DFT results

Calculations on the IrO₂/o-Hf₀.₅Zr₀.₅O₂/IrO₂ stack in short circuit ((001)-oriented Pca2_1 film, O-terminated (100) electrodes) (8 cation planes thick, ordered alloy, rutile IrO2 strained to fit the film, abrupt single-domain model, polarization counted from cubic fluorite, with 1 O added for each outermost cation at its top interface, polarized toward the top interface, at the interface that the polarization points toward) with r2SCAN+rVV10 (remark: not checked against measurements; the film reconstructed here) yield an areal density of contacts between hafnium in the film and iridium in the electrode of 5.0 per nm², a minimum distance between Hf in the film and Ir in the electrode of 3.34 angstrom and a mean contact distance between the film's hafnium and the electrode's iridium atoms of 3.50 angstrom.